Calculations on TiVO4 (Cmmm) with DFT (PBEsol) yield a density of states within about 0.2 eV of the Fermi energy of 0.464 states/eV per atom, a spin polarization near EF of 97.34 % and a maximum local spin moment of 0.917 μB.

Calculations on CuSnO2 (P4mm) (-3% uniaxial strain along [100], other dimensions held) with LDA+SOC yield a density of states within about 0.2 eV of the Fermi energy of 0.401 states/eV per atom and an average Fermi velocity of 3.601 10⁵ m/s.

Calculations on Hf2TiN2 (R3m) with RPBE (remark: doubtful: the average over energy may be far from the value at the Fermi level itself, and can even change the other way) yield a density of states within about 0.2 eV of the Fermi energy of 0.357 states/eV per atom.

With DFT (PBE), we obtain for Ni3In2 (No. 166) a density of states within about 0.2 eV of the Fermi energy of 0.506 states/eV per atom.

With DFT (PBEsol), we obtain for SnPtTe4 (No. 156) a density of states within about 0.2 eV of the Fermi energy of 0.329 states/eV per atom.

Calculations on Ti2HgN2 (No. 99) (at 15 GPa) with rSCAN yield a density of states within about 0.2 eV of the Fermi energy of 0.370 states/eV per atom.

Calculations on ordered NiGe0.25Si0.75 (No. 146) with AM05 yield a density of states within about 0.2 eV of the Fermi energy of 0.366 states/eV per atom.

With r2SCAN+rVV10, we obtain for LaInSb (No. 109) (at the lattice parameters of LaInBi) a density of states within about 0.2 eV of the Fermi energy of 0.398 states/eV per atom.

With DFT (PBE), we obtain for ScTe2Sb3Se (No. 160) (remark: doubtful) a density of states within about 0.2 eV of the Fermi energy of 0.169 states/eV per atom.

Calculations on W7Mo (P-4m2) (-1% uniaxial strain along [110]) with TPSS (remark: doubtful) yield a density of states within about 0.2 eV of the Fermi energy of 0.394 states/eV per atom.

With DFT (LDA), we obtain for titanium monoxide (No. 194) a density of states within about 0.2 eV of the Fermi energy of 0.200 states/eV per atom, an average Fermi velocity of 2.101 10⁵ m/s and a total energy with respect to the C2/m structure of 44.92 meV per atom.

Calculations on W3Ge2Si4 (I4/mmm) (+1.5% biaxial strain in the (001) plane) with revPBE yield a density of states within about 0.2 eV of the Fermi energy of 0.125 states/eV per atom.

With DFT (r2SCAN), we obtain for FeCr2Se4 (No. 12) a density of states within about 0.2 eV of the Fermi energy of 0.801 states/eV per atom.

With DFT (PBE), we obtain for HgSiBi2 (No. 156) (at 1.5 GPa) a density of states within about 0.2 eV of the Fermi energy of 0.504 states/eV per atom and an average Fermi velocity of 4.721 10⁵ m/s.

With DFT (r2SCAN), we obtain for Zr2SiN3 (P-3m1) (remark: doubtful: the average over energy may be far from the value at the Fermi level itself, and can even change the other way) a density of states within about 0.2 eV of the Fermi energy of 0.357 states/eV per atom.

With DFT (PBE), we obtain for ordered ZnS0.8Se0.2 (No. 71) (remark: doubtful) a density of states within about 0.2 eV of the Fermi energy of 0.143 states/eV per atom.

With PBE+D3(BJ), we obtain for MgGePSb (No. 160) a density of states within about 0.2 eV of the Fermi energy of 0.585 states/eV per atom.

Calculations on TiTa2NbC4 (No. 65) (+0.8% isotropic strain within the (001) plane) with DFT (LDA) yield a density of states within about 0.2 eV of the Fermi energy of 0.324 states/eV per atom, a ΔE vs. the undeformed cell of 2.804 meV per atom and a mean in-plane stress σ∥ (positive = tensile) of 5.449 GPa.

With DFT (LDA), we obtain for GeGaSbS4 (No. 119) a density of states within about 0.2 eV of the Fermi energy of 0.129 states/eV per atom.

Calculations on TiNbO4 (No. 65) with DFT (LDA) yield a density of states within about 0.2 eV of the Fermi energy of 0.588 states/eV per atom.

With GFN1-xTB (tight binding), we obtain for a 2D slab of ordered ZrTa0.5Nb0.5S2Se2 (biaxial strain ε∥ = +1.5%) a density of states within about 0.2 eV of the Fermi energy of 1.073 states/eV per atom, a ΔE vs. the undeformed cell of 3.015 meV per atom and an average in-plane stress (tensile positive) of 0.759 N/m.

With DFT (PBEsol), we obtain for nickel trialuminide (No. 166) (+1.5% isotropic strain within the (0001) plane) a density of states within about 0.2 eV of the Fermi energy of 0.321 states/eV per atom and a mean in-plane stress σ∥ (positive = tensile) of 2.386 GPa.

With DFT (PBE), we obtain for TaMoS2Se2 (P-6m2) a density of states within about 0.2 eV of the Fermi energy of 0.445 states/eV per atom.

Calculations on TaSiC2 (P63mc) (on the lattice of TiSiC2) with DFT (PBEsol) yield a density of states within about 0.2 eV of the Fermi energy of 0.307 states/eV per atom.

Calculations on Y2CuO4 (I4/mmm) (on the lattice of Pr2CuO4) with rSCAN (remark: doubtful) yield a density of states within about 0.2 eV of the Fermi energy of 0.101 states/eV per atom.

Calculations on Hf5AlSiC3 (R3m) (+2% biaxial strain in the (0001) plane, other dimensions held) with DFT (PBEsol) yield a density of states within about 0.2 eV of the Fermi energy of 0.312 states/eV per atom and a mean in-plane stress σ∥ (positive = tensile) of 7.755 GPa.

With LAK, we obtain for HfMoS5 (No. 107) a density of states within about 0.2 eV of the Fermi energy of 0.510 states/eV per atom.

With MS2, we obtain for W2Ti (No. 69) a density of states within about 0.2 eV of the Fermi energy of 0.973 states/eV per atom and an average Fermi velocity of 4.529 10⁵ m/s.

With DFT (LDA), we obtain for CoNiSi2 (No. 4) (uniaxial strain ∥ [001]: +3%, transverse dimensions constant) a density of states within about 0.2 eV of the Fermi energy of 0.424 states/eV per atom.

Calculations on LaRh3Si2 (P6/mmm) with WC (remark: doubtful) yield a density of states within about 0.2 eV of the Fermi energy of 0.250 states/eV per atom.

Calculations on Ti2PBr (No. 187) (ε_biax = +2% in the (0001) plane, all other strains zero) with DFT (LDA) yield a density of states within about 0.2 eV of the Fermi energy of 0.817 states/eV per atom and an average Fermi velocity of 1.928 10⁵ m/s.

With r2SCAN+D3(BJ), we obtain for AuO2F6 (P-1) (-2% uniaxial strain along [100]) (remark: doubtful: the average over energy may be far from the value at the Fermi level itself, and can even change the other way) a density of states within about 0.2 eV of the Fermi energy of 0.680 states/eV per atom.